First-principles data

compound & space group & system & theory & remark & energy per atom referenced to the Pm-ordered phase with 67% unlike pairs [meV per atom] \\
\hline
Sn2Ge2SeS2Te & Pm & Pm order with 22% unlike pairs & DFT (r2SCAN) & doubtful: it includes the strain energy of another functional's geometry & 3.500 \\